Computed values

Sc2Ge3O9 [P63/mcm] by r²SCAN, of the electrons alone, at long wavelengths → optical anisotropy Δn 0.069, RI 1.878
Ca16LaZr15O48 [P-1] by r²SCAN0 → ΔE_f -3.6 eV per atom
ZrAgIn [F-43m] by DFT-r2SCAN → magnetic moment 0.0 μB/atom
Ce2Mo2C3 [C2/m], (31-1) surface by the study of a molecule's splitting in DFT (r²SCAN, on a path from the gas that only a learned potential relaxed) (remark: on (31−1)) → E_a(H2(g) dissociative adsorption, r2SCAN) 0 eV
orthorhombic BaCu2Se2 by DD-r²SCANH with spin-orbit coupling → offset of the lowest direct gap above the band gap computed with DD-r²SCANH 0.00 eV
Ag2CdSiTe3Se [Cm] by DFT-r2SCAN → ε_∞ (r2SCAN) 8.81
HgSO4 [Pmn21] by derived from HSE06, and from the study of doping limits (r²SCAN, against HSE06's band edges) → energy difference between the n-type and p-type doping limits 2.09 eV
Ca4S3 [R-3m] by rev-vdW-DF2 → V/N 25 Å³ per atom